First-principles data

Within DD-RSH-CAM, interstitial Fe in 4H-SiC [P63mc] (remark: a lower state may be missing; this method missed its lab check on levels) is found to have a 0–0 transition energy for electron capture starting from charge state +2 of 2.17 eV, a Franck–Condon shift for electron capture at charge +2 of 0.40 eV, a ⟨ħω⟩ (e⁻ capture, initial q = +2) of 92 meV, a lower limit of the Huang-Rhys parameter for electron capture at q = +2 of 4.4, a classical activation energy for non-radiative electron capture by a centre of charge +2 of 1.96 eV and a luminescence band maximum for radiative capture of an electron by the defect with charge +2 of 1.77 eV.
Within DD-RSH-CAM, Pd_i in ferroelectric orthorhombic hafnium(IV) oxide (remark: a lower state may be missing; this method missed its lab check on levels) is found to have a zero-phonon line for hole capture in charge state 0 of 3.79 eV, a Franck-Condon shift dFC for capture of a hole by a center of charge 0 of 1.84 eV, an average phonon energy ⟨ħω⟩ for hole trapping at a defect of charge 0 of 41 meV, a lower limit of the Huang-Rhys parameter for hole capture at q = 0 of 44.7, a classical barrier ΔEb for non-radiative hole capture in the 0 charge state of 0.51 eV and a PL band maximum ħω_max for radiative capture of a VBM hole in charge state 0 of 1.94 eV.
Within HSE06, B_Si in alpha-quartz silicon(IV) oxide (remark: a lower state may be missing; not checked against measurements) is found to have a 0–0 transition energy for electron capture starting from charge state 0 of 6.01 eV, a Franck–Condon shift for electron capture at charge 0 of 1.57 eV, a ⟨ħω⟩ (e⁻ capture, initial q = 0) of 107 meV, a lower limit of the Huang-Rhys parameter for electron capture at q = 0 of 14.7, a classical activation energy for non-radiative electron capture by a centre of charge 0 of 3.14 eV and a luminescence band maximum for radiative capture of an electron by the defect with charge 0 of 4.44 eV.
Na_i in h-boron nitride [#194] was studied in HSE06 (remark: a lower state may be missing; this method missed its lab check on levels), where its zero-phonon line for hole capture in charge state 0 equals 5.26 eV, its Franck-Condon shift dFC for capture of a hole by a center of charge 0 equals 0.76 eV, its average phonon energy ⟨ħω⟩ for hole trapping at a defect of charge 0 equals 102 meV, its lower limit of the Huang-Rhys parameter for hole capture at q = 0 equals 7.4, its classical barrier ΔEb for non-radiative hole capture in the 0 charge state equals 6.69 eV and its PL band maximum ħω_max for radiative capture of a VBM hole in charge state 0 equals 4.50 eV.
Within r²SCAN+rVV10 with HSE06 band edges, Cd on W's site in 2H-WSe2 [P63/mmc] is found to have a 0–0 transition energy for electron capture starting from charge state 0 of 1.06 eV, a Franck–Condon shift for electron capture at charge 0 of 0.05 eV and an emission bandwidth at 300 K for electron capture by a center of charge 0 of 0.13 eV.
Au_Zr in monoclinic zirconium(IV) oxide [#14] was studied in r²SCAN with HSE06 band edges (remark: a charge may not be stable), where its zero-phonon line for hole capture in charge state -2 equals 3.31 eV, its Franck-Condon shift dFC for capture of a hole by a center of charge -2 equals 1.05 eV, its average phonon energy ⟨ħω⟩ for hole trapping at a defect of charge -2 equals 64 meV, its lower limit of the Huang-Rhys parameter for hole capture at q = -2 equals 16.5, its classical barrier ΔEb for non-radiative hole capture in the -2 charge state equals 1.22 eV and its emission bandwidth at 300 K for hole capture by a center of charge -2 equals 0.66 eV.
C_Zn in zinc monoselenide (ZnSe) was studied in HSE06, where its zero-phonon line for hole capture in charge state 0 equals 1.48 eV, its Franck-Condon shift dFC for capture of a hole by a center of charge 0 equals 0.77 eV, its average phonon energy ⟨ħω⟩ for hole trapping at a defect of charge 0 equals 20 meV, its lower limit of the Huang-Rhys parameter for hole capture at q = 0 equals 39.0, its classical barrier ΔEb for non-radiative hole capture in the 0 charge state equals 0.17 eV and its PL band maximum ħω_max for radiative capture of a VBM hole in charge state 0 equals 0.72 eV.
Within r²SCAN with HSE06 band edges, Mo on Sr's site in cubic SrTiO3 [Pm-3m] (remark: a charge may not be stable) is found to have a zero-phonon line for hole capture in charge state +3 of 2.13 eV, a Franck-Condon shift dFC for capture of a hole by a center of charge +3 of 0.95 eV, an average phonon energy ⟨ħω⟩ for hole trapping at a defect of charge +3 of 64 meV, a lower limit of the Huang-Rhys parameter for hole capture at q = +3 of 14.9, a classical barrier ΔEb for non-radiative hole capture in the +3 charge state of 0.37 eV and an emission bandwidth at 300 K for hole capture by a center of charge +3 of 0.63 eV.